Calculated properties

amorphous indium zinc oxide with an atomic In:Zn ratio of 1:3, Zn atom (bonded to 4 O; 2.39 Å from the defect) at interstitial H (charge -1; as a hydroxyl; nearest metals Zn at 2.4 Å, Zn at 2.4 Å, In at 2.5 Å, In at 2.6 Å and Zn at 3.4 Å) by r²SCAN (remark: not checked against measurements; a learned potential made the glass; it may ionize in a larger cell; metals trap two of the electrons, and in HSE06 such forms are almost never as stable as charge +1; without the cell's charged background, about 0.2 eV higher per unit of positive charge; with the core hole its sign may differ) => Zn 1s XPS binding energy shift (initial-state approximation) referenced to the mean of all Zn sites in the defect-free film -0.49 eV, initial-state contribution to the Zn 1s binding energy shift, referenced to the same atom with no defect present -0.38 eV
a-InGaZnO (In:Ga:Zn = 1:3:2), Zn atom (bonded to 4 O; 3.75 Å from the defect) at an O vacancy (charge +2; the missing O was bonded to 3 Ga; nearest metals Ga at 2.3 Å, Ga at 2.6 Å, Ga at 2.8 Å, Ga at 2.8 Å and Zn at 2.9 Å) by r²SCAN (remark: not checked against measurements; a learned potential made the glass; without the cell's charged background, about 0.2 eV higher per unit of positive charge; with the core hole its sign may differ) => Zn 1s XPS binding energy shift (initial-state approximation) referenced to the mean of all Zn sites in the defect-free film -0.17 eV, initial-state contribution to the Zn 1s binding energy shift, referenced to the same atom with no defect present 0.03 eV
low-density amorphous InGaZnO4 (4.75 g/cm³), Zn atom (bonded to 4 O; 2.90 Å from the defect) at interstitial H (charge +1; as a hydroxyl; nearest metals Zn at 2.4 Å, In at 2.5 Å, Zn at 2.8 Å, Zn at 2.9 Å and Ga at 3.2 Å) by r²SCAN (remark: not checked against measurements; a learned potential made the glass; includes a lasting rearrangement of the glass; without the cell's charged background, about 0.2 eV higher per unit of positive charge; with the core hole its sign may differ) => Zn 1s XPS binding energy shift (initial-state approximation) referenced to the mean of all Zn sites in the defect-free film -0.34 eV, initial-state contribution to the Zn 1s binding energy shift, referenced to the same atom with no defect present -0.14 eV
a-InGaZnO (In:Ga:Zn = 2:2:1), Zn atom (bonded to 5 O; 2.91 Å from the defect) at interstitial H (charge -1; as a hydroxyl; nearest metals Ga at 2.3 Å, Ga at 2.8 Å, In at 2.9 Å, Zn at 2.9 Å and In at 3.3 Å) by r²SCAN (remark: not checked against measurements; a learned potential made the glass; metals trap two of the electrons, and in HSE06 such forms are almost never as stable as charge +1; includes a lasting rearrangement of the glass; without the cell's charged background, about 0.2 eV higher per unit of positive charge; with the core hole its sign may differ) => Zn 1s XPS binding energy shift (initial-state approximation) referenced to the mean of all Zn sites in the defect-free film 0.10 eV, initial-state contribution to the Zn 1s binding energy shift, referenced to the same atom with no defect present 0.47 eV
amorphous In-Ga-Zn oxide (In:Ga:Zn = 5:1:6), Zn atom (bonded to 4 O; 3.73 Å from the defect) at interstitial H (charge +1; as a hydroxyl; nearest metals Zn at 2.4 Å, Zn at 2.4 Å, In at 2.5 Å, Zn at 2.8 Å and In at 2.9 Å) by r²SCAN (remark: not checked against measurements; a learned potential made the glass; without the cell's charged background, about 0.2 eV higher per unit of positive charge; with the core hole its sign may differ) => Zn 1s XPS binding energy shift (initial-state approximation) referenced to the mean of all Zn sites in the defect-free film -0.12 eV, initial-state contribution to the Zn 1s binding energy shift, referenced to the same atom with no defect present 0.04 eV
amorphous In-Ga-Zn oxide (In:Ga:Zn = 1:1:4), Zn atom (bonded to 3 O and 2 H; to 4 O without the defect; 1.76 Å from the defect) at an O vacancy holding two H (charge 0; as two H on metals; the missing O was bonded to 4 Zn; nearest metals Zn at 1.9 Å, Zn at 2.0 Å, Zn at 2.1 Å, Zn at 2.1 Å and Zn at 3.7 Å) by r²SCAN (remark: not checked against measurements; a learned potential made the glass; includes a lasting rearrangement of the glass; with the core hole its sign may differ) => Zn 1s XPS binding energy shift (initial-state approximation) referenced to the mean of all Zn sites in the defect-free film 0.63 eV, initial-state contribution to the Zn 1s binding energy shift, referenced to the same atom with no defect present 0.36 eV
amorphous In-Ga-Zn oxide (In:Ga:Zn = 5:1:3), Zn atom (neighbours O at 1.92, 1.99, 2.07 and 2.21 Å; H at 1.68 Å; nearest metal Zn at 2.77 Å; 1.68 Å from the defect) at interstitial H (charge -1; as H on metal; nearest metals Zn at 1.7 Å, In at 1.7 Å, Zn at 2.5 Å, In at 3.1 Å and In at 3.3 Å) by r²SCAN (remark: not checked against measurements; a learned potential made the glass; usually not the lowest form at this charge; without the cell's charged background, about 0.2 eV higher per unit of positive charge; with the core hole its sign may differ) => Zn 1s XPS binding energy shift (initial-state approximation) referenced to the mean of all Zn sites in the defect-free film 0.02 eV, initial-state contribution to the Zn 1s binding energy shift, referenced to the same atom with no defect present -0.14 eV
amorphous In-Zn oxide (In:Zn = 1:1), Zn atom (bonded to 4 O; 3.17 Å from the defect) at interstitial H (charge +1; as a hydroxyl; nearest metals Zn at 2.5 Å, Zn at 2.5 Å, In at 2.8 Å, In at 2.9 Å and In at 3.1 Å) by r²SCAN (remark: not checked against measurements; a learned potential made the glass; without the cell's charged background, about 0.2 eV higher per unit of positive charge; with the core hole its sign may differ) => Zn 1s XPS binding energy shift (initial-state approximation) referenced to the mean of all Zn sites in the defect-free film 0.29 eV, initial-state contribution to the Zn 1s binding energy shift, referenced to the same atom with no defect present 0.09 eV
amorphous In-Ga-Zn oxide (In:Ga:Zn = 2:1:2), Zn atom (bonded to 4 O; 3.67 Å from the defect) at an O vacancy holding one H (charge +1; as H on metal; the missing O was bonded to 2 In and 2 Zn; nearest metals Zn at 1.8 Å, Zn at 1.9 Å, In at 2.2 Å, In at 2.6 Å and Ga at 3.4 Å) by r²SCAN (remark: not checked against measurements; a learned potential made the glass; without the cell's charged background, about 0.2 eV higher per unit of positive charge; with the core hole its sign may differ) => Zn 1s XPS binding energy shift (initial-state approximation) referenced to the mean of all Zn sites in the defect-free film 0.37 eV, initial-state contribution to the Zn 1s binding energy shift, referenced to the same atom with no defect present 0.03 eV
amorphous In-Ga-Zn oxide (In:Ga:Zn = 1:3:6), Zn atom (with a share of the trapped electrons; neighbours O at 1.95, 2.02 and 2.27 Å; nearest metal In at 2.60 Å; 3.53 Å from the defect) at interstitial H (charge -1; as a hydroxyl; nearest metals Zn at 2.4 Å, Zn at 2.5 Å, Zn at 2.6 Å, Ga at 2.6 Å and Zn at 3.0 Å) by r²SCAN (remark: not checked against measurements; a learned potential made the glass; metals trap two of the electrons, and in HSE06 such forms are almost never as stable as charge +1; includes a lasting rearrangement of the glass; without the cell's charged background, about 0.2 eV higher per unit of positive charge; with the core hole its sign may differ) => Zn 1s XPS binding energy shift (initial-state approximation) referenced to the mean of all Zn sites in the defect-free film 0.49 eV, initial-state contribution to the Zn 1s binding energy shift, referenced to the same atom with no defect present -0.09 eV
amorphous gallium zinc oxide with an atomic Ga:Zn ratio of 2:1, Zn atom (bonded to 4 O; 3.36 Å from the defect) at interstitial H (charge +1; as a hydroxyl; nearest metals Zn at 2.3 Å, Ga at 2.4 Å, Zn at 2.6 Å, Zn at 2.8 Å and Ga at 3.1 Å) by r²SCAN (remark: not checked against measurements; a learned potential made the glass; without the cell's charged background, about 0.2 eV higher per unit of positive charge; with the core hole its sign may differ) => Zn 1s XPS binding energy shift (initial-state approximation) referenced to the mean of all Zn sites in the defect-free film -0.22 eV, initial-state contribution to the Zn 1s binding energy shift, referenced to the same atom with no defect present 0.07 eV
amorphous indium zinc oxide with an atomic In:Zn ratio of 1:5, Zn atom (bonded to 3 O and 1 H; to 4 O without the defect; 1.67 Å from the defect) at interstitial H (charge -1; as H on metal; nearest metals Zn at 1.7 Å, Zn at 1.7 Å, In at 2.7 Å, In at 3.0 Å and Zn at 3.0 Å) by r²SCAN (remark: not checked against measurements; a learned potential made the glass; usually not the lowest form at this charge; without the cell's charged background, about 0.2 eV higher per unit of positive charge; with the core hole its sign may differ) => Zn 1s XPS binding energy shift (initial-state approximation) referenced to the mean of all Zn sites in the defect-free film 0.39 eV, initial-state contribution to the Zn 1s binding energy shift, referenced to the same atom with no defect present 0.28 eV